Cs3NaTe4 (Immm), (010) surface, 12.9 Å film by r2SCAN meta-GGA → mean nearest-neighbor separation 3.165 angstrom, film thickness (nucleus to nucleus) 11.85 angstrom, shortest interatomic distance 2.781 angstrom
Al2AsGaSb2 (I-4m2, tetragonal), (100) face, thickness t = 4.2 Å by r2SCAN meta-GGA → calculated lowest direct bandgap 1.602 eV
Rb2Se4Sn2Sr (C2/m, monoclinic) by GW (G₀W₀@r2SCAN) → calculated maximum gap around the Fermi energy 1.573 eV, calculated HOMO-LUMO energy gap ΔEHL 1.573 eV
Cd4FeOSe4 (I-4, tetragonal), (100) face, thickness t = 4.5 Å by r2SCAN meta-GGA → electron affinity 5.2 eV
Cr5Ir (P4/mmm, tetragonal), (110) face, thickness t = 4.0 Å by SOGGA (remark: doubtful: it includes the strain energy of another functional's geometry) → surface energy per unit area 3.4 J/m^2
MgNi4P2 (P4_2/mnm, tetragonal) by GGA-PBEsol → density of electronic states g(E) within roughly 0.4 eV on either side of the Fermi level 0.521 states/eV per atom
Cd7Se6Te (R3m, rhombohedral), copper substitutional on cadmium (site 5 of 7), 1-in-21 replacement by GGA-PBEsol (remark: doubtful) → net spin magnetic moment per cell 0.323 Bohr magnetons, maximum local spin moment 0.072 Bohr magnetons
NiAs-type BaO (P6_3/mmc, hexagonal), (11-20) face, thickness t = 3.7 Å by r2SCAN+rVV10 → ionization potential 2.1 eV; vs measured: BaO (Fm-3m): ionisation energy 5 eV (photoemission threshold)